When the gas-phase reaction TeHBr → TeH + Br is calculated with a collision-limit estimate on r²SCAN-D4//PBE0-D3(BJ) (remark: not checked against measurements; spin-orbit coupling is treated only roughly), the upper-bound log10 k(p→∞) at 200 °C, with k in s⁻¹ is -7.3, the upper-bound log10 k(p→∞) at 300 °C, with k in s⁻¹ is -3.4 and the upper-bound log10 k(p→∞) at 400 °C, with k in s⁻¹ is -0.6.

We ran a collision-limit estimate on ωB97M-V//PBE0-D3(BJ) on the gas-phase reaction SiH3F → SiH3 + F (remark: not checked against measurements) and found that its upper-bound log10 k(p→∞) at 200 °C, with k in s⁻¹ is -52.0, its upper-bound log10 k(p→∞) at 300 °C, with k in s⁻¹ is -39.9 and its upper-bound log10 k(p→∞) at 400 °C, with k in s⁻¹ is -31.4.

When the gas-phase reaction Mo(CO)5(NMe3) → Mo(CO)5 + NMe3 is calculated with a collision-limit estimate on ωB97M-V//PBE0-D3(BJ) (remark: not checked against measurements), the upper-bound log10 k(p→∞) at 200 °C, with k in s⁻¹ is 4.2, the upper-bound log10 k(p→∞) at 300 °C, with k in s⁻¹ is 6.6 and the upper-bound log10 k(p→∞) at 400 °C, with k in s⁻¹ is 8.3.

When the gas-phase reaction [InBr]2 → 2 InBr is calculated with a collision-limit estimate on ωB97M(2)//PBE0-D3(BJ) (remark: not checked against measurements), the upper-bound log10 k(p→∞) at 200 °C, with k in s⁻¹ is 7.2, the upper-bound log10 k(p→∞) at 300 °C, with k in s⁻¹ is 8.9 and the upper-bound log10 k(p→∞) at 400 °C, with k in s⁻¹ is 10.0.

When the gas-phase reaction YF → Y + F is calculated with a collision-limit estimate on r²SCAN-D4//PBE0-D3(BJ) (remark: not checked against measurements), the upper-bound log10 k(p→∞) at 200 °C, with k in s⁻¹ is -57.5, the upper-bound log10 k(p→∞) at 300 °C, with k in s⁻¹ is -44.7 and the upper-bound log10 k(p→∞) at 400 °C, with k in s⁻¹ is -35.7.

When the gas-phase reaction ZnCl(OH) → Zn(OH) + Cl is calculated with a collision-limit estimate on r²SCAN-D4//PBE0-D3(BJ) (remark: not checked against measurements), the upper-bound log10 k(p→∞) at 200 °C, with k in s⁻¹ is -31.3, the upper-bound log10 k(p→∞) at 300 °C, with k in s⁻¹ is -22.9 and the upper-bound log10 k(p→∞) at 400 °C, with k in s⁻¹ is -17.1.

We ran a collision-limit estimate on PBE0-D3(BJ) on the gas-phase reaction MoCl5(NMe3) → MoCl5 + NMe3 (remark: not checked against measurements) and found that its upper-bound log10 k(p→∞) at 200 °C, with k in s⁻¹ is 9.5, its upper-bound log10 k(p→∞) at 300 °C, with k in s⁻¹ is 11.0 and its upper-bound log10 k(p→∞) at 400 °C, with k in s⁻¹ is 12.1.

When the gas-phase reaction Pt(CO)3(PEt3) → Pt(CO)3 + PEt3 is calculated with a collision-limit estimate on PBE0-D3(BJ) (remark: not checked against measurements), the upper-bound log10 k(p→∞) at 200 °C, with k in s⁻¹ is 4.5, the upper-bound log10 k(p→∞) at 300 °C, with k in s⁻¹ is 7.1 and the upper-bound log10 k(p→∞) at 400 °C, with k in s⁻¹ is 8.9.

When the gas-phase reaction SiMe3(OH) → SiMe3 + OH is calculated with a collision-limit estimate on PBE0-D3(BJ) (remark: not checked against measurements), the upper-bound log10 k(p→∞) at 200 °C, with k in s⁻¹ is -39.6, the upper-bound log10 k(p→∞) at 300 °C, with k in s⁻¹ is -29.7 and the upper-bound log10 k(p→∞) at 400 °C, with k in s⁻¹ is -22.6.

When the gas-phase reaction SnH3(OiPr) → SnH3 + OiPr is calculated with a collision-limit estimate on PBE0-D3(BJ) (remark: not checked against measurements), the upper-bound log10 k(p→∞) at 200 °C, with k in s⁻¹ is -15.8, the upper-bound log10 k(p→∞) at 300 °C, with k in s⁻¹ is -9.9 and the upper-bound log10 k(p→∞) at 400 °C, with k in s⁻¹ is -5.7.

We ran a collision-limit estimate on ωB97M(2)//PBE0-D3(BJ) on the gas-phase reaction GeH3Br → GeH3 + Br (remark: not checked against measurements) and found that its upper-bound log10 k(p→∞) at 200 °C, with k in s⁻¹ is -21.4, its upper-bound log10 k(p→∞) at 300 °C, with k in s⁻¹ is -14.8 and its upper-bound log10 k(p→∞) at 400 °C, with k in s⁻¹ is -10.2.

We ran a collision-limit estimate on r²SCAN-D4//PBE0-D3(BJ) on the gas-phase reaction AlHBr2 → AlBr2 + H (remark: not checked against measurements) and found that its upper-bound log10 k(p→∞) at 200 °C, with k in s⁻¹ is -19.5, its upper-bound log10 k(p→∞) at 300 °C, with k in s⁻¹ is -13.2 and its upper-bound log10 k(p→∞) at 400 °C, with k in s⁻¹ is -8.7.